Computed values

## amorphous InGaZnO4, H atom (of a hydroxyl; nearest O at 1.000 and 1.76 Å; its O has Ga at 1.87 Å (which has 4 O), Zn at 2.09 Å (4 O), Zn at 2.09 Å (4 O)) at interstitial H (charge +1; as a hydroxyl; nearest metals Ga at 2.5 Å, Zn at 2.5 Å, Zn at 2.5 Å, Zn at 2.6 Å and Ga at 3.0 Å)
r²SCAN results
remark: such values missed their lab check, which had only other elements; a learned potential made the glass
quadrupolar coupling C_Q(²H): 0.195 MHz
asymmetry parameter η of the electric field gradient tensor: 0.03